DFT results

formula, symmetry, system, method, remark, result
perovskite BaSnO3, -, "(110) film at -2% biaxial strain, space group Cmmm, pseudocubic axes a ≤ b", r2SCAN+rVV10, this method missed its lab check; functionals give different space groups; r2SCAN+rVV10 missed a lab check of how strain shifts anatase's soft mode, soft-mode frequency (E ∥ a) 132 cm^-1; frequency of the b-polarised soft phonon 132 cm^-1; soft-mode frequency ωs in the c direction 144 cm^-1; soft-mode fraction of the ionic dielectric constant along a 0.18; fraction of the b-axis ionic permittivity due to the soft mode 0.18; soft-mode dielectric strength normalised to the sum over all polar phonons (E ∥ c) 0.27
single Cs atom on freestanding monolayer h-BN with one N vacancy, -, -, r2SCAN+rVV10, this method missed its lab check, "binding energy at the most stable site, relative to the free atom (positive = bound) 1.42 eV; ETS − E_free atom for penetration through the sheet 8.61 eV; energy at the most stable site relative to bulk Cs -0.64 eV; formation energy of the pass-through transition state, referenced to bulk Cs 9.39 eV; energy change from an adatom on the pristine sheet to the most stable site -1.14 eV; relative energy of the pass-through transition state (zero: adatom on pristine sheet) 8.89 eV"
underdense amorphous InGaZnO4 of density 4.75 g/cm³, -, "O atom (bonded to 2 In, 1 Ga and 1 Zn at 2.02 to 2.30 Å), quenched structure 6, no defects", LAK on r2SCAN geometries, "such values missed their lab check; a learned potential made the glass; the sign means little, as η is near 1", C_Q (e²qQ/h) of ¹⁷O 2.35 MHz
gaseous AlCl(OH2)⁺, -, "doublet, cation of: aquachloroaluminium", ωB97X-D3(BJ), -, ZPE 0.727 eV; harmonic wavenumber of the lowest-frequency vibration 160 cm^-1; maximum harmonic wavenumber ν̃_max 3803 cm^-1
reaction RhCp(CO)2* → Rh(cyclo[CCHCHCHCH])(CO)2* + H* on Rh(111) precovered with 1.3 (Cp) per nm², -, supercell area of 1.57 nm², rev-vdW-DF2, "this method missed its lab check on clean surfaces' barriers; the barrier may be too high, as the path starts above the reactants' lowest state", "apparent activation barrier, referenced to the gas-phase reactant -2.60 eV"
amorphous HfO2 between TiN(001) electrodes with 5.2 more O per nm², -, "O atom (bonded to 1 Al at 1.90 Å, 1 Ti at 1.92 Å and 1 Hf at 2.09 Å; bonded to the added Al; 1.5 Å into the amorphous HfO2 from the electrode's outer plane) at Al on N's site (0.7 Å outside the electrode's outer plane) in a stack", PBEsol ΔSCF on r2SCAN geometries, "atoms' shifts narrowly missed their lab check; one small model of the interface; the stack has a lower, rebuilt form; includes a wider rearrangement of the stack; atoms move off their sites; the oxide's binding energies are probably too high", "O 1s CEBE (zero at EF, scale calibrated to one measured line) 530.32 eV"
HfSiO4, I41/amd, "vacancy of O next to interstitial H, charge -3, C1 symmetry, local vibrational mode: the 2nd highest of 2", r²SCAN, -, proportion of the vibrational mode's kinetic energy localised on the hydrogen of the defect 0.98; vibration angle of the defect's H atom with respect to the c-axis 66 deg
the gas-phase reaction AuMe3(PMe3) + NH3 → AuMe2(NH2)(PMe3) + CH4, -, -, ωB97M(2)//PBE0-D3(BJ), not checked against measurements, ΔrH(298 K) -7.3 kJ mol⁻¹